Computed values

Langmuir–Hinshelwood step Al(N(CH3)2)* + H* → Al* + HN(CH3)2* on Al3Sc(111) (Al/Sc termination) / harmonic transition-state theory on optB88-vdW//rev-vdW-DF2 (remark: the same calculation in rev-vdW-DF2 missed its lab check on barriers; the saddle is only one stage's, and another may be higher; a lower path, on which other bonds change too, may exist; DFT didn't follow the whole path) / log10 of the forward rate constant in s⁻¹ (200 °C, per site at unit coverages) -3.0 / log10 of the forward rate constant in s⁻¹ (300 °C, per site at unit coverages) -0.2 / log10 of the forward rate constant in s⁻¹ (400 °C, per site at unit coverages) 1.7 / log10 of the backward rate constant in s⁻¹ (300 °C, per site at unit coverages) 2.8
CH3CH(CH3)NC(CH3)NC(CH2)CH3* → CH3CH(CH3)NC(CH3)NC(CH)CH3* + H* on Co/Si-terminated CoSi(100) / harmonic transition-state theory on r²SCAN+rVV10//rev-vdW-DF2 (remark: the same calculation in rev-vdW-DF2 missed its lab check on barriers; the slab's lower magnetic state isn't used) / log10 of the forward rate constant in s⁻¹ (200 °C) 0.4 / log10 of the forward rate constant in s⁻¹ (300 °C) 2.8 / log10 of the forward rate constant in s⁻¹ (400 °C) 4.5 / log10 of the backward rate constant in s⁻¹ (300 °C, per site at unit coverages) 11.6
dissociation of adsorbed acac into adsorbed CH3C(O)CC(CH3)O and H on Ir(111), acac: acetylacetonate / harmonic transition-state theory on rev-vdW-DF2 (remark: this method missed its lab check on barriers) / log10 of the forward rate constant in s⁻¹ (200 °C) 9.4 / log10 of the forward rate constant in s⁻¹ (300 °C) 10.2 / log10 of the forward rate constant in s⁻¹ (400 °C) 10.7 / log10 of the backward rate constant in s⁻¹ (300 °C, per site at unit coverages) 5.1
cyclo[C(CH2CH3)(SiH)CHCHCHCH](ads) → cyclo[C(CH2CH3)(Si)CHCHCHCH](ads) + H(ads) on the Ni-terminated (100) surface of δ-Ni2Si, indexed with b < a < c / harmonic transition-state theory on rev-vdW-DF2 (remark: this method missed its lab check on barriers) / log10 of the forward rate constant in s⁻¹ (200 °C) 13.0 / log10 of the forward rate constant in s⁻¹ (300 °C) 13.1 / log10 of the forward rate constant in s⁻¹ (400 °C) 13.1 / log10 of the backward rate constant in s⁻¹ (300 °C, per site at unit coverages) 11.3
the reaction C2H4* + O* → CH2CH* + OH* on Rh(211) / harmonic transition-state theory on rev-vdW-DF2 (remark: this method missed its lab check on barriers) / log10 of the forward rate constant in s⁻¹ (200 °C, per site at unit coverages) 1.2 / log10 of the forward rate constant in s⁻¹ (300 °C, per site at unit coverages) 3.1 / log10 of the forward rate constant in s⁻¹ (400 °C, per site at unit coverages) 4.5 / log10 of the backward rate constant in s⁻¹ (300 °C, per site at unit coverages) 2.1
MoO2Br* dissociation to MoO2* + Br* at the (110) surface of molybdenum / harmonic transition-state theory on optB88-vdW//rev-vdW-DF2 (remark: the same calculation in rev-vdW-DF2 missed its lab check on barriers; an earlier saddle may be higher) / log10 of the forward rate constant in s⁻¹ (200 °C) 9.4 / log10 of the forward rate constant in s⁻¹ (300 °C) 9.9 / log10 of the forward rate constant in s⁻¹ (400 °C) 10.3 / log10 of the backward rate constant in s⁻¹ (300 °C, per site at unit coverages) 5.9
the reaction Ni(CH3CH(CH2)NC(CH3)NCH(CH3)CH3)(iPr-amd)* → Ni(iPr-amd)* + CH3CH(CH2)NC(CH3)NCH(CH3)CH3* on Al/Ni-terminated NiAl(110), iPr-amd: N,N'-diisopropylacetamidinate / harmonic transition-state theory on optB88-vdW//rev-vdW-DF2 (remark: the same calculation in rev-vdW-DF2 missed its lab check on barriers) / log10 of the forward rate constant in s⁻¹ (200 °C) 9.8 / log10 of the forward rate constant in s⁻¹ (300 °C) 10.4 / log10 of the forward rate constant in s⁻¹ (400 °C) 10.8 / log10 of the backward rate constant in s⁻¹ (300 °C, per site at unit coverages) 7.8
reaction TiI4* + Al* → TiI3* + AlI* on Al-terminated γ-TiAl(110) / harmonic transition-state theory on optB88-vdW//rev-vdW-DF2 (remark: the same calculation in rev-vdW-DF2 missed its lab check on barriers; an adsorbed state has a lower form, perhaps behind a barrier; DFT didn't follow the whole path) / log10 of the forward rate constant in s⁻¹ (200 °C, per site at unit coverages) 10.7 / log10 of the forward rate constant in s⁻¹ (300 °C, per site at unit coverages) 11.0 / log10 of the forward rate constant in s⁻¹ (400 °C, per site at unit coverages) 11.1
bond scission in CH2CCHCCH* to give CH2CCHC* and CH* on NiSi(010) with a mixed Ni–Si termination (axis convention b < a < c) / harmonic transition-state theory on r²SCAN+rVV10//rev-vdW-DF2 (remark: the same calculation in rev-vdW-DF2 missed its lab check on barriers) / log10 of the forward rate constant in s⁻¹ (200 °C) -3.9 / log10 of the forward rate constant in s⁻¹ (300 °C) -0.8 / log10 of the forward rate constant in s⁻¹ (400 °C) 1.3 / log10 of the backward rate constant in s⁻¹ (300 °C, per site at unit coverages) -0.7 / log10 of the reaction probability per collision from the gas (300 °C) 0.0
the reaction NiO(dmap)* → NiO* + dmap* on Ni(111), dmap: 1-dimethylamino-2-propoxide / harmonic transition-state theory on RPBE//rev-vdW-DF2 (remark: the saddle has no imaginary mode on a rigid slab; DFT didn't follow the whole path) / log10 of the forward rate constant in s⁻¹ (200 °C) -3.6 / log10 of the forward rate constant in s⁻¹ (300 °C) -0.8 / log10 of the forward rate constant in s⁻¹ (400 °C) 1.2 / log10 of the backward rate constant in s⁻¹ (300 °C, per site at unit coverages) 8.3
SiCl2CH3* dissociation to SiClCH3* + Cl* at the (0001) surface of ruthenium / harmonic transition-state theory on RPBE//rev-vdW-DF2 / log10 of the forward rate constant in s⁻¹ (200 °C) 11.1 / log10 of the forward rate constant in s⁻¹ (300 °C) 11.3 / log10 of the forward rate constant in s⁻¹ (400 °C) 11.5 / log10 of the backward rate constant in s⁻¹ (300 °C, per site at unit coverages) 5.0
the reaction MoOBr3* → MoBr3* + O* on Si-terminated tetragonal MoSi2(112) / harmonic transition-state theory on r²SCAN+rVV10//rev-vdW-DF2 (remark: the same calculation in rev-vdW-DF2 missed its lab check on barriers; the saddle has no imaginary mode on a rigid slab; the saddle is mainly another motion than the bond's breaking; further bonds break past the saddle) / log10 of the forward rate constant in s⁻¹ (200 °C) 10.7 / log10 of the forward rate constant in s⁻¹ (300 °C) 11.0 / log10 of the forward rate constant in s⁻¹ (400 °C) 11.2 / log10 of the backward rate constant in s⁻¹ (300 °C, per site at unit coverages) 4.5
AlH2I* → AlHI* + H* on Al/Co-terminated CoAl(110) / harmonic transition-state theory on optB88-vdW//rev-vdW-DF2 (remark: the same calculation in rev-vdW-DF2 missed its lab check on barriers) / log10 of the forward rate constant in s⁻¹ (200 °C) 13.0 / log10 of the forward rate constant in s⁻¹ (300 °C) 13.0 / log10 of the forward rate constant in s⁻¹ (400 °C) 13.0 / log10 of the backward rate constant in s⁻¹ (300 °C, per site at unit coverages) 11.6 / log10 of the reaction probability per collision from the gas (300 °C) 0.0
reaction Mo(NH2)Cp2* → MoCp2(NH)* + H* on Mo/N-terminated β-Mo2N(001) / harmonic transition-state theory on rev-vdW-DF2 (remark: this method missed its lab check on barriers) / log10 of the forward rate constant in s⁻¹ (200 °C) 2.9 / log10 of the forward rate constant in s⁻¹ (300 °C) 4.7 / log10 of the forward rate constant in s⁻¹ (400 °C) 6.0
the reaction SiClN(CH3)2* → SiN(CH3)2* + Cl* on Si-terminated C49-TiSi2(021) (axes a < c < b) / harmonic transition-state theory on rev-vdW-DF2 (remark: this method missed its lab check on barriers) / log10 of the forward rate constant in s⁻¹ (200 °C) 8.2 / log10 of the forward rate constant in s⁻¹ (300 °C) 9.2 / log10 of the forward rate constant in s⁻¹ (400 °C) 10.0 / log10 of the backward rate constant in s⁻¹ (300 °C, per site at unit coverages) 3.4
SiH2CH2CHCH2* → SiHCH2CHCH2* + H* on Co/Si-terminated CoSi2(110) / harmonic transition-state theory on rev-vdW-DF2 (remark: this method missed its lab check on barriers) / log10 of the forward rate constant in s⁻¹ (200 °C) 10.7 / log10 of the forward rate constant in s⁻¹ (300 °C) 11.2 / log10 of the forward rate constant in s⁻¹ (400 °C) 11.5
NH2N* decomposition to NH2* + N* on the mixed N–Ti termination of TiN(100) / harmonic transition-state theory on rev-vdW-DF2 (remark: this method missed its lab check on barriers) / log10 of the forward rate constant in s⁻¹ (200 °C) 2.6 / log10 of the forward rate constant in s⁻¹ (300 °C) 4.4 / log10 of the forward rate constant in s⁻¹ (400 °C) 5.7 / log10 of the backward rate constant in s⁻¹ (300 °C, per site at unit coverages) 0.0
SiBrCl2_ads → SiCl2_ads + Br_ads on silicon-terminated NbSi2(10-12) / harmonic transition-state theory on optB88-vdW//rev-vdW-DF2 (remark: the same calculation in rev-vdW-DF2 missed its lab check on barriers) / log10 of the forward rate constant in s⁻¹ (200 °C) 11.0 / log10 of the forward rate constant in s⁻¹ (300 °C) 11.3 / log10 of the forward rate constant in s⁻¹ (400 °C) 11.5 / log10 of the backward rate constant in s⁻¹ (300 °C, per site at unit coverages) 7.7